First-principles data

Formula	Method	Remark	Rate constant kex(25 °C) per path for exchange with a surface atom [s⁻¹]	Rate constant kex(100 °C) per path for exchange with a surface atom [s⁻¹]	Rate constant kex(250 °C) per path for exchange with a surface atom [s⁻¹]	Rate constant kex(400 °C) per path for exchange with a surface atom [s⁻¹]
lone Ru adatom on the Ga-alloyed Cu(100) surface, with Ga in 25% of top-layer sites	transition-state theory on PBEsol with r2SCAN+rVV10's prefactor	not checked against measurements; the added element's arrangement is assumed; the prefactor is assumed, and may be tenfold off	94000	3.1e+06	1.7e+08	1.6e+09
lone Ru adatom on the In-alloyed W(110) surface, with In in 25% of top-layer sites	transition-state theory on PBEsol with r2SCAN+rVV10's prefactor	not checked against measurements; the added element's arrangement is assumed; the prefactor is assumed, and may be tenfold off	1.1e-23	1.4e-16	1.8e-08	0.00055
a single Cu adatom on Mo(110) with Cu in a quarter of its top layer	transition-state theory on PBEsol with r2SCAN+rVV10's prefactor	not checked against measurements; the added element's arrangement is assumed; the prefactor is assumed, and may be tenfold off	9.2e-05	0.19	1100	140000
a single Cu adatom on Ta(110) with Sn in a quarter of its top layer	transition-state theory on PBEsol with r2SCAN+rVV10's prefactor	not checked against measurements; the added element's arrangement is assumed; the prefactor is assumed, and may be tenfold off	6.8e-07	0.0035	60	13000